Computed values

At the r²SCAN+rVV10 level, the reaction O-H* + Hf(NO3)4 → O-Hf(NO3)3* + HNO3 at a full inhibitor layer of (dimethylamino)trimethylsilane (bound by SiMe3(NMe2) + H* → SiC3H9* + C2H7N; 2.8 per nm²) on a-SiO2 slab with 4.1 surface OH per nm² (slab cell with a surface area of 1.45 nm²) (remark: one patch of a glass that a learned potential made; the slab has a lower form) shows a shorter reacting H-O distance at the transition state of 1.16 Å, a max of the two reacting H-O distances at the TS of 1.31 Å, a shortest of the 3 reacting Hf–O distances at the transition state of 2.17 Å and a maximum reacting Hf-O separation at the transition state among 3 of 3.21 Å.

According to DFT-r2SCAN, an In atom (bonded to 5 O; 3.31 Å from the defect) at an O vacancy holding one H (charge +1; as H on metal; the missing O was bonded to 2 Ga and 1 Zn; nearest metals Ga at 1.9 Å, Zn at 2.7 Å, Ga at 3.1 Å, Zn at 3.2 Å and Ga at 3.3 Å) in a-InGaZnO4 at a low density of 5.24 g/cm³ (remark: such values missed their lab check, which had only other elements; a learned potential made the glass) has a ¹¹⁵In quadrupolar coupling constant C_Q of 341 MHz and an asymmetry η_Q of the quadrupole coupling tensor of 0.70.

At the DFT-PBEsol level, the band of the Si-H stretch of SiH bonded to three Si (one mode per cell) at the reacting site after the step H2Se(g) → SeH* + H* (at the two atoms of one dimer (bare Si and bare Si)) on Si(001)-2×1 with all other surface sites capped by Cl (A_cell = 2.4 nm²) (remark: the product may have lower forms) shows a mean bond distance of the stretching bonds of 1.502 Å.

According to optB88-vdW//rev-vdW-DF2, the reaction CH2CHCCH2* → CH2CHCCH* + H* on Mo(110) (remark: the same calculation in rev-vdW-DF2 missed its lab check) has a forward barrier E_a,fwd, referenced to the adsorbed reactant of 0.34 eV.

At the optB88-vdW//rev-vdW-DF2 level, the reaction NBN* → BN* + N* on Ru(10-15) (remark: not checked against measurements) shows a reaction energy relative to isolated adsorbed species, without coadsorbate interactions of -0.61 eV.

According to r²SCAN+rVV10, the reaction Si(nBu)(OH)3 → C4H11O3Si* + H* (by O-H scission; Si(nBu)(OH)3 = butyltrihydroxysilane) on clean tungsten (110) surface (slab cell with a surface area of 1.13 nm²) has a Bader atomic charge of the W atom taking part in the reaction, at the transition state of 0.23 e, a Bader atomic charge of the O atom taking part in the reaction, at the transition state of -1.46 e and a Bader atomic charge of the H atom taking part in the reaction, at the transition state of 0.25 e.

At the r²SCAN on r²SCAN+rVV10 geometries level, a Cl atom (bonded to O of the surface) of reacted Cl2 (split into Cl (on O) and Cl (on Hf)) on bare monoclinic HfO2(-111) (coverage 0.76 per nm²) (remark: other products may be lower; less sure, as electrons probably drifted into a level that the hole pulls down) shows a Cl Bader charge (core-hole state, incl. hole charge) of 0.53 e and an increase in the adsorbate's Bader electron population with the core hole (an overestimate of the charge transfer) of 0.61.

According to ωB97X-D3(BJ), the gas-phase reaction RuCp2 + Si(OH)(NH2)3 → Ru(OSi(NH2)3)Cp + CpH (second reactant: a molecular model of a silanol on nitride; surface modeled: silicon nitride) (remark: the new group bends back onto the metal, which a surface may not allow) has a ΔS_rxn at 298 K and 1 bar of 24.4 J/(mol K) and a ΣZPE(products) − ΣZPE(reactants) of -2.4 kJ mol⁻¹.

According to RPBE//rev-vdW-DF2, a layer of N(CH3)2 adsorbates on the mixed Sc–Si termination of ScSi(010) (axis convention c < a < b) (lateral cell area: 1.16 nm²) (remark: not checked against measurements; the program warned about an electronic state) has an E_f/adsorbate (mean) at 4.3 per nm², gas references CH4, NH3 and H2 of 1.92 eV and an E_f/adsorbate (mean) at 6.0 per nm², gas references CH4, NH3 and H2 of 2.56 eV.

At the PBE0-D3(BJ)/SMD//B3LYP-D4 with no outer waters and a literature proton hydration energy level, the aqueous equilibrium [GaF(H2O)5]²⁺ ⇌ [GaF(OH)(H2O)4]⁺ + H⁺ (remark: the same calculation in ωB97M-V/SMD missed its lab check; the method's mean absolute error on like measurements is 4.1 log units) shows a pK_a at 25 °C of -0.3.

According to DFT-r2SCAN, F on O's site in amorphous In-Ga oxide (In:Ga = 2:1) (at an O site originally bonded to In at 2.08 Å, In at 2.14 Å, In at 2.15 Å, In at 2.40 Å, Fermi level at the conduction band minimum, against ½F2 and ½O2) (remark: a learned potential made the glass; not checked against measurements; one site in one model; in a larger cell the conduction band may take its electrons) has a formation energy at charge -1 of 1.66 eV.

According to r²SCAN+rVV10, the reaction HfCp(NMe2)3 → C11H22HfN3* + H* (by C-H scission; HfCp(NMe2)3 = (cyclopentadienyl)tris(dimethylamido)hafnium) at a full inhibitor layer of aniline (bound by aniline → C6H6N* + ½ H2; 5.4 per nm²), less one molecule per cell, on clean copper (111) surface (slab cell with a surface area of 1.48 nm²) (remark: not checked against measurements; an unconfirmed saddle) has a saddle-point energy relative to the isolated reactants of 1.69 eV, an E_a from the adsorbed state of 2.29 eV and a shift of the transition-state energy by the inhibitor, inhibited less uninhibited surface, each at its best site of 2.33 eV.